formula  symmetry  system  experiment  method  remark  result
pyrite-type rhodium diselenide  -  -  a = 6.002 Å (pyrite, 66.7 at.% Se, X-ray powder diffraction), density 8.03 g/cm³ (pyrite, powder, experimental density)  PBE  -  cell parameter a 6.082 angstrom; ρ_calc 7.700 g/cc; average nearest-neighbour interatomic distance 2.526 angstrom; closest atom–atom distance 2.526 angstrom
rock salt lithium fluoride(110)  -  9.9 Å film  LiF (Fm-3m): surface energy 0.34 J/m² (experimental)  r2SCAN  -  surface energy per unit area 0.94 J/m^2
ordered Cd0.5Zn0.5Se  Cm  -  -  LDA  doubtful: it includes the strain energy of another functional's geometry  E_form -0.53 eV atom⁻¹
metallic silver (Ag)  R-3m  (0001)-oriented surface, 14.0 Å film  -  PBE  -  mean density of states in a window of roughly ±0.2 eV centred on EF 0.297 states/eV per atom
CuAuSn  -  (001)-oriented slab, about 13 Å thick, with In for the outermost Sn  -  PBE  doubtful  mean density of states in a window of roughly ±0.2 eV centred on EF 0.429 states/eV per atom
ordered Ta0.5Nb0.5C  Pmma  W substituting for Nb (WNb), 1 in 8  -  PBE  doubtful: it includes the strain energy of another functional's geometry  substitution energy 1.16 eV
BiInSb2Te6  Cm  sheet, 2 layers  -  LDA  doubtful  electron affinity 4.84 eV
AsPTe3  C2/m  two-dimensional (2D) nanosheet, 1 layer  -  r2SCAN+D3(BJ)  -  ionization energy 4.61 eV
Li4RhH4  I4/m  (001) surface, 8.1 Å film  -  PBEsol  -  slab thickness between the outermost nuclei 6.074 angstrom; closest atom–atom distance 1.702 angstrom
Ge5Si  Imm2  -  -  mBJ  -  theoretical maximum bandgap in the neighbourhood of the Fermi energy 0.887 eV; theoretical HOMO-LUMO energy gap ΔEHL 0.887 eV
WSSe  R3m  two-dimensional (2D) nanosheet, 2 layers  -  PBE+rVV10L  doubtful  me* 0.68 m_e
Zr2Ti2Si3Ge  P1  -  -  PBEsol  -  mean density of states in a window of roughly ±0.4 eV centred on EF 0.407 states/eV per atom
rosiaite-type strontium metaantimonate  -  -  -  WC  -  VRH shear modulus G 44.46 GPa; aggregate Young's modulus Y (VRH) 115.9 GPa; C11 214.4 GPa; C12 108.2 GPa; C13 55.67 GPa; C33 103.3 GPa
RuIr5(100)  C2/m  4.4 Å film  -  r2SCAN  -  work function 5.40 eV
ordered Hf0.5Ti0.5Si2  Amm2  -  -  SevenNet-l3i5 (machine-learned potential)  -  E_form -0.59 eV atom⁻¹
rhombohedral tetraaluminium tricarbide(11-20)  -  6.7 Å film  -  BLYP  -  ionization energy 4.35 eV
Mg2H2O3  P-3m1  two-dimensional (2D) nanosheet, 2 layers  -  PBEsol+D3  -  electron affinity 0.94 eV
dhcp cobalt metal(0001)  -  13.9 Å film  -  LDA  -  mean density of states in a window of roughly ±0.2 eV centred on EF 0.902 states/eV per atom; electron spin polarization in an energy window around EF -58.80 %; largest on-site spin moment 1.667 μB
Al4TaNb3Te16  -  two-dimensional (2D) nanosheet  -  PET-MAD-S 1.6 (machine-learned potential)  -  E_form -0.39 eV atom⁻¹
Te2S  C2  -  -  PBE+D3(BJ)  -  bulk modulus 33 GPa
ordered Ga0.6Al0.4P(010)  Cm  5.7 Å film  -  PBE+D4  doubtful: it includes the strain energy of another functional's geometry  surface energy per unit area 1.19 J/m^2
YNbSe4  P2/m  -  -  PBE+D3(BJ)  -  average volume per atom 24.1 Å³/atom
TaAg3(111)  Pm-3m  9.6 Å film  -  PBEsol  -  work function 4.50 eV
Na4H3F(110)  P4/mmm  9.5 Å film  -  PET-OMat-S (machine-learned potential)  -  surface energy per unit area 0.21 J/m^2
ordered WSe1.25Te0.75  P3m1  -  -  PBE+D3(BJ)  -  VRH shear modulus G 44.27 GPa; aggregate Young's modulus Y (VRH) 104.8 GPa; C11 181.0 GPa; C12 30.43 GPa
YAl4N5(100)  C2/m  4.3 Å film  -  r2SCAN  -  work function 5.13 eV
TaIrSi2(110)  Pmn2_1  10.0 Å film  -  PBEsol  -  work function 4.73 eV
3R-MoSSe  -  -  -  HSE06@PBE  -  theoretical direct band gap 2.295 eV
Ni2TlS2  -  (101)-oriented slab, about 7 Å thick, with Se for the outermost S  -  PBE  -  theoretical bandgap 0.00 eV
MgO  Fm-3m  neutral Mg vacancy, 32-atom cell  -  PBEsol  -  average displacement of first-nearest-neighbor atoms away from the defect site 0.099 angstrom; largest atomic shift in the host crystal 0.099 angstrom
ordered Mg0.5Cd0.5Se(11-20)  P3m1  4.3 Å film  -  LDA  -  theoretical bandgap 2.54 eV
LiAgF2  P3m1  -  -  PBE  -  cell parameter a 3.146 angstrom; unit-cell edge length c 6.264 angstrom